DFT results

- monoclinic GeNi<sub>3</sub>PtSi<sub>3</sub> [Pm, no. 6], ε<sub>biax</sub> = +0.8% in the (001) plane: rVV10 cell volume per atom 13.9 A^3/atom